We ran transition-state theory on r2SCAN+rVV10 on HfCl4 adsorbed on a full inhibitor layer of (dimethylamino)dimethyl(octyl)silane (bound by SiMe2(nOct)(NMe2) → SiC12H28N* + ½ H2; 1.9 per nm²), less one molecule per cell, on bare Ru(0001) (1.57 nm² cell, gas at 10 Pa) (remark: not checked against measurements; it binds more strongly between the inhibitors; the reference layer relaxed to a lower form; with estimated vibrations) and found that its log10(equilibrium coverage) of the molecularly adsorbed species at 250 °C, as a fraction of sites and with reactions neglected is -8.6.
When the reaction [C6H6N]* + MoO2Cl2 → Cl* + [C6H6N]MoO2Cl at a full inhibitor layer of aniline (bound by aniline → C6H6N* + H*; 1.7 per nm²) on clean a-HfO₂ surface (supercell area of 1.19 nm²) is calculated with HSE06-D3(BJ)//r2SCAN+rVV10 (remark: not checked against measurements; one patch of a glass that a learned potential made), the ΔE_rxn (separated reactants → adsorbed products) is -1.18 eV and the reaction energy from the separated reactants to the separated products is -0.19 eV.
When H2 adsorbed on model SiOCH (amorphous SiO₂, methylated, Si-CH₃: 2.8/nm², OH: 1.4/nm²) after the step WCl₅ + O-H* → O-WCl₄* + HCl (1.45 nm² slab cell, gas phase at 10 Pa) is calculated with transition-state theory on r2SCAN+rVV10 (remark: not checked against measurements; one patch of a glass that a learned potential made; the reference surface relaxed to a lower form; the slab may have a lower form), the log10(equilibrium coverage) of the molecularly adsorbed species at 250 °C, as a fraction of sites and with reactions neglected is -6.9.
When the reaction Mo(cht)(CO)3 → Mo(cht)(CO)2* + CO* (and then CO leaves to the gas; Mo(cht)(CO)3 = tricarbonyl(cycloheptatriene)molybdenum) at a full inhibitor layer of bis(dimethylamino)dimethylsilane (bound by SiMe2(NMe2)2 → SiC4H12N* + C2H6N*; 1.1 per nm²), less one molecule per cell, on clean TiN(100) (1.78 nm² slab cell, gas phase at 10 Pa) is calculated with transition-state theory on optB88-vdW//r2SCAN+rVV10 (remark: not checked against measurements; a spectator ligand has slipped on or left its metal; with estimated vibrations), the log10 of the site-normalized net reaction rate in s⁻¹ at 150 °C, with competing channels neglected is 4.2, the log10 of the site-normalized net reaction rate in s⁻¹ at 250 °C, with competing channels neglected is 4.1 and the log10 of the site-normalized net reaction rate in s⁻¹ at 350 °C, with competing channels neglected is 4.1.
We ran transition-state theory on optB88-vdW//r2SCAN+rVV10 on bis(acetylacetonato)dicarbonylruthenium adsorbed on a full inhibitor layer of butanethiol (bound by BuSH → C4H9S* + ½ H2; 6.1 per nm²), less one molecule per cell, on bare (111) face of copper (supercell area of 1.48 nm²) (remark: not checked against measurements; with estimated vibrations) and found that its Arrhenius activation energy E_a,des for desorption of the intact molecule, T = 250 °C is 1.10 eV, its common logarithm of k_des in s⁻¹ for the molecularly adsorbed species leaving intact at 150 °C is 5.6, its common logarithm of k_des in s⁻¹ for the molecularly adsorbed species leaving intact at 250 °C is 8.1 and its common logarithm of k_des in s⁻¹ for the molecularly adsorbed species leaving intact at 350 °C is 9.8.
When the reaction Ru(tmm)(CO)3 → C7H5O3Ru* + H* (by C-H scission; Ru(tmm)(CO)3 = tricarbonyl(trimethylenemethane)ruthenium) at a full inhibitor layer of ethanol (bound by EtOH → C2H5O* + ½ H2; 6.7 per nm²) on bare (110) face of tungsten (supercell area of 1.48 nm²) is calculated with optB88-vdW//r2SCAN+rVV10 (remark: not checked against measurements; the inhibitors move aside, over an unknown barrier; the top may be a constrained point on the way into the layer), the ΔE_TS (vs. separated reactants) is 2.55 eV and the transition-state destabilization by the inhibitor (positive if raised), inhibited minus uninhibited surface at their respective best sites is 7.14 eV.